Simulation summary

gas-phase SnCl$_{4}$ fragmenting into SnCl$_{3}$ and atomic chlorine / B2GP-PLYP-D3(BJ)//ωB97X-D3(BJ) (remark: not checked against measurements) / bond dissociation energy at 0 K: 3.49 eV
gas-phase CoCl(CO)$_{3}$ fragmenting into Co(CO)$_{3}$ and atomic chlorine / r2SCAN-D4//ωB97X-D3(BJ) (remark: not checked against measurements; a ground state's spin is unsure) / bond dissociation energy at 0 K: 3.37 eV
gas-phase AsOF$_{3}$ fragmenting into AsOF$_{2}$ and atomic fluorine / PBE0-D3(BJ)//ωB97X-D3(BJ) (remark: not checked against measurements) / bond dissociation energy at 0 K: 4.14 eV
the gas-phase dissociation MgCpBr → MgCp + Br / r2SCAN-D4//ωB97X-D3(BJ) (remark: not checked against measurements) / bond dissociation energy at 0 K: 4.26 eV
gas-phase dissociation C6H5Cl → Ph + Cl, parent molecule: chlorobenzene / r2SCAN-D4//ωB97X-D3(BJ) (remark: not checked against measurements) / bond dissociation energy at 0 K: 4.02 eV
gas-phase MgBr$_{2}$ fragmenting into MgBr and atomic bromine / CCSD(T)//ωB97X-D3(BJ) (remark: not checked against measurements) / bond dissociation energy at 0 K: 4.10 eV
gas-phase HfHCl$_{3}$ fragmenting into HfCl$_{3}$ and atomic hydrogen / r2SCAN-D4//ωB97X-D3(BJ) (remark: not checked against measurements) / bond dissociation energy at 0 K: 3.16 eV
loss of CF$_{3}$ from Si(CF$_{3}$)$_{3}$ to give Si(CF$_{3}$)$_{2}$ in the gas phase / B2GP-PLYP-D3(BJ)//ωB97X-D3(BJ) (remark: not checked against measurements) / bond dissociation energy at 0 K: 2.27 eV
gas-phase ReOBr fragmenting into ReBr and atomic oxygen / ωB97M-V//ωB97X-D3(BJ) (remark: not checked against measurements; includes a large, rough spin-orbit shift; a ground state's spin is unsure) / bond dissociation energy at 0 K: 6.72 eV
the gas-phase dissociation GaBr3(PMe3) → GaBr3 + PMe3 / PBE0-D3(BJ)//ωB97X-D3(BJ) (remark: not checked against measurements) / bond dissociation energy at 0 K: 1.64 eV
gas-phase dissociation GaMe2(Me-amd) → GaMe(Me-amd) + CH3, Me-amd: N,N'-dimethylacetamidinato / r2SCAN-D4//ωB97X-D3(BJ) (remark: not checked against measurements) / bond dissociation energy at 0 K: 3.04 eV
gas-phase IrFCl$_{3}$ fragmenting into IrFCl$_{2}$ and atomic chlorine / CCSD(T)//ωB97X-D3(BJ) (remark: not checked against measurements) / bond dissociation energy at 0 K: 2.34 eV
the gas-phase dissociation ZnMe(SiH3) → Zn(SiH3) + CH3 / B2GP-PLYP-D3(BJ)//ωB97X-D3(BJ) (remark: not checked against measurements) / bond dissociation energy at 0 K: 2.94 eV
gas-phase dissociation SiMe2F2 → SiMeF2 + CH3 / r2SCAN-D4//ωB97X-D3(BJ) (remark: not checked against measurements) / bond dissociation energy at 0 K: 3.87 eV
gas-phase TiH$_{4}$ fragmenting into TiH$_{3}$ and atomic hydrogen / PBE0-D3(BJ)//ωB97X-D3(BJ) (remark: not checked against measurements) / bond dissociation energy at 0 K: 2.20 eV
gas-phase reaction Mo(allyl) → Mo + allyl / PBE0-D3(BJ)//ωB97X-D3(BJ) (remark: not checked against measurements) / bond dissociation energy at 0 K: 1.72 eV
gas-phase dissociation GaMe(OSiMe3) → GaMe + OSiMe3 / ωB97M-V//ωB97X-D3(BJ) (remark: not checked against measurements) / bond dissociation energy at 0 K: 3.01 eV
gas-phase MoHCl$_{2}$ fragmenting into MoCl$_{2}$ and atomic hydrogen / CCSD(T)//ωB97X-D3(BJ) (remark: not checked against measurements) / bond dissociation energy at 0 K: 2.46 eV
splitting of AgCl(g) into atomic silver and atomic chlorine / PBE0-D3(BJ)//ωB97X-D3(BJ) (remark: not checked against measurements) / bond dissociation energy at 0 K: 3.10 eV
gas-phase CuO$_{2}$ fragmenting into CuO and atomic oxygen / PBE0-D3(BJ)//ωB97X-D3(BJ) (remark: not checked against measurements; the double hybrid and the other functionals disagree; a ground state's spin is unsure) / bond dissociation energy at 0 K: 2.73 eV
gas-phase dissociation SiCl2(NHtBu) → SiCl2 + NHtBu / PBE0-D3(BJ)//ωB97X-D3(BJ) (remark: not checked against measurements) / bond dissociation energy at 0 K: 2.63 eV
loss of PH$_{3}$ from HfF$_{4}$(PH$_{3}$) to give HfF$_{4}$ in the gas phase / r2SCAN-D4//ωB97X-D3(BJ) (remark: not checked against measurements) / bond dissociation energy at 0 K: 0.41 eV
the gas-phase dissociation tBu-dad → (CH3)3CNCHCNC(CH3)3 + H, parent molecule: 1,4-di-tert-butyl-1,4-diazabutadiene / PBE0-D3(BJ)//ωB97X-D3(BJ) (remark: not checked against measurements) / bond dissociation energy at 0 K: 3.80 eV
gas-phase SnCl$_{2}$I$_{2}$ fragmenting into SnCl$_{2}$I and atomic iodine / ωB97M-V//ωB97X-D3(BJ) (remark: not checked against measurements) / bond dissociation energy at 0 K: 2.28 eV
gas-phase dissociation SnMe3(OCH2CF3) → SnMe3 + OCH2CF3 / r2SCAN-D4//ωB97X-D3(BJ) (remark: not checked against measurements) / bond dissociation energy at 0 K: 3.53 eV
loss of AsH$_{3}$ from InH$_{2}$(AsH$_{3}$) to give InH$_{2}$ in the gas phase / ωB97M-V//ωB97X-D3(BJ) (remark: not checked against measurements) / bond dissociation energy at 0 K: 0.23 eV
gas-phase dissociation MoCp → Mo + Cp / B2GP-PLYP-D3(BJ)//ωB97X-D3(BJ) (remark: not checked against measurements) / bond dissociation energy at 0 K: 2.48 eV
gas-phase dissociation ZnMe(NSi2H6) → Zn(NSi2H6) + CH3 / PBE0-D3(BJ)//ωB97X-D3(BJ) (remark: not checked against measurements) / bond dissociation energy at 0 K: 3.16 eV
gas-phase dissociation Nb(OEt) → Nb + OEt / r2SCAN-D4//ωB97X-D3(BJ) (remark: not checked against measurements; a structure keeps a stray imaginary mode) / bond dissociation energy at 0 K: 4.05 eV
gas-phase dissociation Nb(NtBu)H3 → NbH3 + NtBu / r2SCAN-D4//ωB97X-D3(BJ) (remark: not checked against measurements; a structure keeps a stray imaginary mode) / bond dissociation energy at 0 K: 5.85 eV
gas-phase dissociation Zn(OH)(dmap) → Zn(dmap) + OH, dmap: 1-dimethylamino-2-propoxo / r2SCAN-D4//ωB97X-D3(BJ) (remark: not checked against measurements) / bond dissociation energy at 0 K: 4.19 eV
gas-phase POBr$_{3}$ fragmenting into PBr$_{3}$ and atomic oxygen / ωB97M-V//ωB97X-D3(BJ) (remark: not checked against measurements) / bond dissociation energy at 0 K: 5.03 eV